Simulation summary

Compound	Symmetry	Method	Result
Ga<sub>4</sub>Tb<sub>3</sub>Pr<sub>2</sub>	P2<sub>1</sub>/c, No. 14	r2SCAN+rVV10	ρ 7.40 g/cm^3; signed distance to the hull of all other phases (positive above) -12 meV/atom; DOS at E<sub>F</sub> 0.68 per eV per atom
CuCaSF	P4/nmm, No. 129	PBEsol, with HSE06's band energies	percentage of n-type resistivity due to acoustic-phonon scattering, rounded to the nearest 5% 0.00 %; τ<sub>m</sub> (electrons) 18 fs; μ<sub>e</sub> (best axis, full e–ph matrix elements) 91 cm² V⁻¹ s⁻¹; n-type Seebeck coefficient magnitude predicted by that model for 10¹⁸ carriers/cm³ 320 μV/K; n-type density-of-states effective mass from HSE06 bands 0.37 m_e; in-plane (basal) mobility of electrons in a uniaxial crystal 91 cm² V⁻¹ s⁻¹